crystal  space group  functional  elastic-constant Debye temperature TD [K]
Al₆P₃As₂Sb  C2  SevenNet-0 (machine-learned potential)  382.1